| formula | symmetry | case | functional | remark | γ_surf [J m⁻²] |
|---|---|---|---|---|---|
| La4BiO4I(201) | Cmmm, #65 | - | DFT (r2SCAN) | - | 0.79 |
| ZnIn2As2Te(101) | Cc, #9 | - | DFT (r2SCAN) | - | 0.50 |
| nickel beryllide(100) | P2_13, #198 | no spin | DFT (r2SCAN) | - | 2.43 |
| Cs2InSbCl6 | Fm-3m | (100) surface | DFT (r2SCAN) | - | 0.11 |
| CuAl2PN4(011) | Pnma, #62 | - | DFT (r2SCAN) | - | 1.89 |
| Th4AuBi2As | P4/mmm | (211) surface | r2SCAN+rVV10 | - | 1.04 |
| NaInSb | P-3m1 | (01-13) surface | r2SCAN+rVV10 | - | 0.41 |
| dhcp iron(I) hydride(0001) | P6_3/mmc, #194 | - | DFT (r2SCAN) | - | 1.38 |
| NaCuMn3Se4(110) | P-43m, #215 | - | DFT (r2SCAN) | - | 0.47 |
| chromium ditelluride(111) | Pa-3, #205 | - | DFT (r2SCAN) | - | 0.42 |
| SrMnRuO5(001) | C2, #5 | - | DFT (r2SCAN) | may be polar | 0.54 |
| Ti2Mn3Al(11-21) | P6_3/mmc, #194 | no spin | DFT-PBEsol | - | 2.90 |
| Sr4Tc5O15(01-15) | R-3m, #166 | - | DFT (r2SCAN) | - | 1.21 |
| Pb2ScOsO6(100) | C2/m, #12 | - | DFT (r2SCAN) | - | 0.94 |
| Zn2SeS(010) | Pna2_1, #33 | - | DFT (r2SCAN) | - | 0.43 |
| Mn9FeZnAl4B10(001) | Amm2, #38 | - | DFT-PBEsol | - | 2.52 |
| InSn3Sb(011) | Imma, #74 | - | r2SCAN+rVV10 | - | 0.58 |
| Sm2Cr2Co15(11-23) | R-3m, #166 | - | DFT (r2SCAN) | - | 1.85 |
| Ta5Ni6Sn6(110) | Cm, #8 | no spin | DFT (r2SCAN) | - | 1.89 |
| ZrMoO5(110) | C2/c, #15 | - | DFT (r2SCAN) | - | 0.51 |
| C14 HfFe2(20-21) | - | - | DFT (r2SCAN) | - | 2.60 |
| niobium trisulphide-HP(100) | P2_1/m, #11 | - | r2SCAN+rVV10 | - | 0.27 |
| ScMnAl2Si2(0001) | P6_3/mmc, #194 | - | DFT (r2SCAN) | - | 1.50 |
| TiCoPd2 | P4mm | (100) surface | DFT-PBEsol | - | 2.34 |
| KBaNb2O6(311) | Fm-3m, #225 | - | DFT (r2SCAN) | - | 1.22 |
| Nb2O3I4(100) | C2/c, #15 | - | r2SCAN+D4 | - | 0.10 |
| Ca4P2Te(100) | I-42d, #122 | - | r2SCAN+rVV10 | - | 0.84 |
| double perovskite Ca2FeOsO6(010) | - | - | r2SCAN+U | - | 1.41 |
| Ni4AlAs3(10-12) | P-6m2, #187 | no spin | DFT (r2SCAN) | - | 1.06 |
| Mn4OsIrPd4(001) | Amm2, #38 | - | DFT (r2SCAN) | - | 1.56 |
| Hf2ZrTaFe8(01-11) | P3m1, #156 | - | DFT (r2SCAN) | - | 2.62 |
| ZrTaCo2(001) | Pmmn, #59 | no spin | DFT-PBEsol | - | 1.68 |